First-principles data

Formula & Space group & System & Method & Remark & Electron effective mass m* [m₀] \\
\hline
Hf2Zr2S3Se5 & No. 156 & biaxially strained by +1% in the (0001) plane & PW91 & doubtful: the gap is so narrow that the bands may be inverted & 0.47 \\
sodium carbonate & No. 12 & - & DFT-PBEsol & - & 0.61 \\
SbNbC2 & - & free-standing 2D crystal, uniaxially strained in-plane by -2.4%, normal to a shortest lattice vector & DFT-PBEsol & - & 0.25 \\
Hf3ZrO8 & Pmm2 & +1.6% biaxial strain in the (100) plane & DFT-PBEsol & - & 1.16 \\